{"formula": "the aqueous reaction H6F2O4Si4 (SMILES F[Si]1(F)O[SiH2]O[SiH2]O[SiH2]O1) + H2O → SiF2(OH)(OSiH2OSiH2OSiH2OH)", "case": "undissociated molecules at 1 mol/L in pure water, no explicit solvent", "xc": "r2SCAN-D4/SMD//B3LYP-D4", "remark": "checked against only a few measurements", "reaction Gibbs energy ΔrG at 25 °C [kJ mol⁻¹]": 23.1}
{"formula": "reaction between H2O and In(OH)2(OInF2(H2O))(H2O) in water yielding InF2(OH)(H2O) and In(OH)3(H2O)", "case": "undissociated species, c = 1 mol/L, pure H2O as implicit solvent only", "xc": "r2SCAN-D4/SMD//B3LYP-D4", "remark": "checked against only a few measurements", "reaction Gibbs energy ΔrG at 25 °C [kJ mol⁻¹]": 43.6}
{"formula": "transformation of Si(CH3)3(OSiH3) plus NH3 into Si(CH3)3(NH2) plus SiH3(OH) under aqueous conditions", "case": "undissociated species, c = 1 mol/L, pure H2O as implicit solvent only", "xc": "DLPNO-CCSD(T)/CBS//B3LYP-D4 plus ωB97M-V/SMD solvation", "remark": "checked against only a few measurements", "reaction Gibbs energy ΔrG at 25 °C [kJ mol⁻¹]": 60.6}
{"formula": "the aqueous reaction HF + GeH(OH)(SiH3)2 → H2 + GeF(OH)(SiH3)2", "case": "undissociated molecules at 1 mol/L in pure water, no explicit solvent", "xc": "LC-ωPBE-D3(BJ)/SMD//B3LYP-D4", "remark": "checked against only a few measurements; the continuum hydrates HF too weakly", "reaction Gibbs energy ΔrG at 25 °C [kJ mol⁻¹]": -41.3}
{"formula": "transformation of HF plus Si(SiH3)(OSiH3)3 into SiF(OSiH3)3 plus SiH4 under aqueous conditions", "case": "undissociated species, c = 1 mol/L, pure H2O as implicit solvent only", "xc": "ωB97M-V/C-PCM//B3LYP-D4", "remark": "checked against only a few measurements", "reaction Gibbs energy ΔrG at 25 °C [kJ mol⁻¹]": -160.0}
{"formula": "transformation of HF plus Si(NH2)(OSiH3)3 into SiF(NH2)(OSiH3)2 plus SiH3(OH) under aqueous conditions", "case": "undissociated species, c = 1 mol/L, pure H2O as implicit solvent only", "xc": "LC-ωPBE-D3(BJ)/SMD//B3LYP-D4", "remark": "checked against only a few measurements; the continuum hydrates HF too weakly", "reaction Gibbs energy ΔrG at 25 °C [kJ mol⁻¹]": -28.5}
{"formula": "aqueous exchange reaction with reactants H3PO4 + Ta(O)(OH)2(OTa(O)(OH)2) and products Ta(O)(OH)2(OP(O)(OH)2) + Ta(O)(OH)3", "case": "undissociated species, c = 1 mol/L, pure H2O as implicit solvent only", "xc": "ωB97M-V/C-PCM//B3LYP-D4", "remark": "checked against only a few measurements", "reaction Gibbs energy ΔrG at 25 °C [kJ mol⁻¹]": 9.5}
{"formula": "transformation of Si(OH)3(NHCH3) plus H2O into CH3(NH2) plus Si(OH)4 under aqueous conditions", "case": "undissociated species, c = 1 mol/L, pure H2O as implicit solvent only", "xc": "DLPNO-CCSD(T)/CBS//B3LYP-D4 plus ωB97M-V/SMD solvation", "remark": "checked against only a few measurements", "reaction Gibbs energy ΔrG at 25 °C [kJ mol⁻¹]": -51.2}
{"formula": "formation of Si(SiH3)3(OP(O)(OH)2) and H2 from H3PO4 and SiH(SiH3)3 in water", "case": "undissociated species, c = 1 mol/L, pure H2O as implicit solvent only", "xc": "ωB97M-V/C-PCM//B3LYP-D4", "remark": "checked against only a few measurements", "reaction Gibbs energy ΔrG at 25 °C [kJ mol⁻¹]": -39.3}
{"formula": "transformation of Br2 plus Ge(OH)2(SiH3)2 into GeBr(OH)2(SiH3) plus SiH3Br under aqueous conditions", "case": "undissociated species, c = 1 mol/L, pure H2O as implicit solvent only", "xc": "ωB97M-V/SMD//B3LYP-D4", "remark": "checked against only a few measurements", "reaction Gibbs energy ΔrG at 25 °C [kJ mol⁻¹]": -274.4, "electronic reaction energy [kJ mol⁻¹]": -275.5}
{"formula": "aqueous conversion of H3PO4 and Si(OH)2(NHSiH3)(CH2SiH3) into SiH3(NH2) and Si(OH)2(CH2SiH3)(OP(O)(OH)2)", "case": "undissociated species, c = 1 mol/L, pure H2O as implicit solvent only", "xc": "DLPNO-CCSD(T)/CBS//B3LYP-D4 plus ωB97M-V/SMD solvation", "remark": "checked against only a few measurements", "reaction Gibbs energy ΔrG at 25 °C [kJ mol⁻¹]": -37.3}
{"formula": "transformation of HF plus Si(OH)3(AsH2) into SiF(OH)3 plus AsH3 under aqueous conditions", "case": "undissociated species, c = 1 mol/L, pure H2O as implicit solvent only", "xc": "PBE0-D3(BJ)/SMD//B3LYP-D4", "remark": "checked against only a few measurements; the continuum hydrates HF too weakly", "reaction Gibbs energy ΔrG at 25 °C [kJ mol⁻¹]": -111.3}
{"formula": "the aqueous reaction HCl + Sc(OH)2(NHSc(OH)2(H2O))(H2O) → Sc(OH)2(NH2)(H2O) + ScCl(OH)2(H2O)", "case": "undissociated molecules at 1 mol/L in pure water, no explicit solvent", "xc": "LC-ωPBE-D3(BJ)/SMD//B3LYP-D4", "remark": "checked against only a few measurements", "reaction Gibbs energy ΔrG at 25 °C [kJ mol⁻¹]": -114.2}
{"formula": "transformation of CH3C(O)OOH plus Si(OH)(SiH3)2(OSiH3) into CH3COOH plus Si(OH)(SiH3)(OSiH3)2 under aqueous conditions", "case": "undissociated species, c = 1 mol/L, pure H2O as implicit solvent only", "xc": "LC-ωPBE-D3(BJ)/SMD//B3LYP-D4", "remark": "checked against only a few measurements", "reaction Gibbs energy ΔrG at 25 °C [kJ mol⁻¹]": -539.2}
{"formula": "reaction between HF and In(OH)2(OGa(OH)2(H2O))(H2O) in water yielding Ga(OH)3(H2O) and InF(OH)2(H2O)", "case": "undissociated species, c = 1 mol/L, pure H2O as implicit solvent only", "xc": "PBE0-D3(BJ)/SMD//B3LYP-D4", "remark": "checked against only a few measurements; the continuum hydrates HF too weakly", "reaction Gibbs energy ΔrG at 25 °C [kJ mol⁻¹]": -3.5}
{"formula": "transformation of H2O plus SiF(OH)2(OSiH3) into SiH3(OH) plus SiF(OH)3 under aqueous conditions", "case": "undissociated species, c = 1 mol/L, pure H2O as implicit solvent only", "xc": "DLPNO-CCSD(T)/CBS//B3LYP-D4 plus ωB97M-V/SMD solvation", "remark": "checked against only a few measurements", "reaction Gibbs energy ΔrG at 25 °C [kJ mol⁻¹]": 6.0}